Computed values

* MgCd7SSe7 (P3m1, #156), ε_biax = -0.5% in the (0001) plane: PET-OMAD-S+D3(BJ) (machine-learned potential) lowest optical phonon at the zone centre (negative if imaginary) 14.54 cm⁻¹
* Ta2Nb2Co4SiGe3 (I-42m, #121): PBEsol energy of formation -0.60 eV per atom
* TaNiGa (F-43m, #216), ε_biax = +1% in the (001) plane: PET-OMat-S (machine-learned potential) lowest optical phonon at the zone centre (negative if imaginary) 188.9 cm⁻¹
* Mg4RhAu (P4/mmm, #123): r2SCAN density 6.198 g/cm³, mean distance to the nearest neighbour 2.745 Å, lattice constant a 3.273 Å, lattice constant c 9.930 Å, mean distance from the Au site to its 8 nearest neighbours 2.794 Å
* CaRhMnSi2 (I-4m2, #119): MACE-MPA-0 (machine-learned potential) (remark: without LO-TO splitting) top optical phonon 324 cm⁻¹
* Nb2Fe (I4/mcm): HSE06 lowest optical phonon at the zone centre (negative if imaginary) -34.13 cm⁻¹
* K2GeCl6 (I4/m, #87): r2SCAN lowest optical phonon at the zone centre (negative if imaginary) 23.02 cm⁻¹, mean electronic relative permittivity 2.827, long-wavelength refractive index (mean over directions) 1.681
* Pb2Sn2SeSTe2 (Pm, #6): r2SCAN (remark: without LO-TO splitting) top optical phonon 176 cm⁻¹
* CdSnO2 (I-42d, #122): LDA density of states within about 0.2 eV of the Fermi level 0.164 states/eV per atom
* BaRh2Si (R-3m, #166): r2SCAN density 7.217 g/cm³, mean distance to the nearest neighbour 2.668 Å, lattice constant a 4.121 Å, mean distance from the Rh site to its 6 nearest neighbours 2.558 Å
* Hg2SeTe (R3m): PBEsol (remark: without LO-TO splitting) top optical phonon 167 cm⁻¹
* HfMoSn2S8 (C2/m): r2SCAN mean distance from the Mo site to its 6 nearest neighbours 2.431 Å